Simulation summary

- (001) CsBeF3 surface (P212121, orthorhombic), 6.5 Å film: SevenNet-0 (machine-learned potential) surface energy 0.13 J/m²